First-principles data

formula; system; functional; remark; result
α-cristobalite SiO2(101) with 4.9 single silanols per nm²; "reaction Zr-O-H* + TiCl4 → Zr-O-TiCl3* + HCl (next cycle's ligand exchange; following O-H* + ZrCl4 → O-ZrCl3* + HCl and then O-ZrCl3* + H2O → O-ZrCl2(OH)* + HCl and then O-ZrCl2(OH)* + H2O → O-ZrCl(OH)2* + HCl and then O-ZrCl(OH)2* + H2O → O-Zr(OH)3* + HCl; the grafted Zr is bonded to one O and one OH of the surface), 1.63 nm² cell"; transition-state theory on rev-vdW-DF2//r2SCAN+rVV10; "r2SCAN+rVV10 missed its lab check on barriers; other bonds change too; the products lie above the transition state"; "log10 of the barrier-crossing rate in s⁻¹ per vacant site from the gas phase at 300 °C and 1 Torr 3.3; log10 of the barrier-crossing rate in s⁻¹ per vacant site from the gas phase at 400 °C and 1 Torr 3.0; base-10 logarithm of the forward reaction rate constant (s⁻¹) from the adsorbed complex at 100 °C -0.8; base-10 logarithm of the forward reaction rate constant (s⁻¹) from the adsorbed complex at 200 °C 2.0; base-10 logarithm of the forward reaction rate constant (s⁻¹) from the adsorbed complex at 300 °C 3.8; base-10 logarithm of the forward reaction rate constant (s⁻¹) from the adsorbed complex at 400 °C 5.1"
unsupported 5-cation-layer (111) slab cleaved from ferroelectric o-HfO2 (Pca21); polar axis c, with 1 × (3 O replaced by 2 N) on each face per 45 Å² cell; LDA on r2SCAN+rVV10 geometries; not checked against measurements; E_vac(P+ face) − E_vac(P− face) -1.34 eV